Calculated properties

| Crystal | Space group | Case | Functional | Result |
|---|---|---|---|---|
| ZnHfO3 | I4/mcm | - | PBEsol | calculated smallest direct gap 0.652 eV |
| Cu2ZnGeS3Te | P1 | 6 GPa | ωB97X | calculated smallest direct gap 5.723 eV |
| Ag2GeSSe2 | Cmc21 | -2.4% biaxial strain in the (001) plane | r2SCAN | calculated smallest direct gap 0.612 eV |
| Cu2ZnSnS4 | Pmn21 | +1.2% biaxial strain in the (010) plane | HSE06 | calculated smallest direct gap 1.360 eV; energy relative to the unstrained cell 2.106 meV/atom; mean in-plane stress, positive in tension 1.505 GPa |